DFT results

Experimentally, Mn (α, I-43m) has a bulk modulus of 120 GPa. At the r²SCAN level, Mn in Im-3m shows a bulk elastic modulus of 80 GPa.

According to r²SCAN, Th3P4-type Nd$_{3}$Te$_{4}$ (remark: 4f levels left out) has a calculated E$_{gap}$ of 0.00 eV.

According to r²SCAN, Ag$_{2}$InGaO$_{4}$ in C2/m has a shear modulus of 39 GPa and a modulus of elasticity of 106 GPa.

According to r²SCAN, the (21-31) surface of GdNiAl in P-62m has a surface energy σ of 1.46 J m-2.

At the HSE06+D3 level, RbSbBrF$_{3}$ in P-1 shows a formation energy of -2.29 eV atom⁻¹.

At the r²SCAN level, CaPtGa$_{3}$ in I4mm shows a highest zone-centre vibrational wavenumber excluding the longitudinal-optical (LO) shift of 223 cm-1, a lowest optic-mode frequency ω$_{opt}$,min of 73 cm-1 and a Ca vibrational wavenumber (in phase with its own images) of 142.4 cm-1.

At the HSE level, Hg$_{2}$SnSe$_{4}$ in I-4 shows a calculated E$_{gap}$ of 1.01 eV.

According to r²SCAN, Mn$_{3}$Co$_{4}$Ge in R-3m has a V/N of 11.5 Å^3/atom.